Computed values

With r2SCAN, we obtain for a Ga atom (bonded to 4 O; to 5 O without the defect; 2.95 Å from the defect) at an O vacancy holding one H (charge +1; as H on metal; the missing O was bonded to 1 In, 2 Ga and 1 Zn; nearest metals Ga at 1.8 Å, Zn at 1.8 Å, In at 2.2 Å, Ga at 2.9 Å and In at 3.7 Å) in amorphous 2:1:1 indium-gallium-zinc oxide (remark: such values missed their lab check; a learned potential made the glass) a ⁷¹Ga quadrupole coupling constant (C_Q) of 19.9 MHz and an electric-field-gradient (EFG) asymmetry η of 0.53.

Calculations on a silicon–oxygen defect pair (Si_{Al}–O_{N}) in 2H-AlN (charge +1, spin 1/2, about Cs symmetry, nucleus: Al with 4 N at 1.87 to 1.90 Å, 6.38 Å from the atom with the most spin, mean of 2 alike) with DD-PBE0 on HSE06 geometries (remark: this charge is never the stable one) yield an e²qQ/h of ²⁷Al of 2.09 MHz and a Voronoi atomic spin population ρ of 0.001 electrons.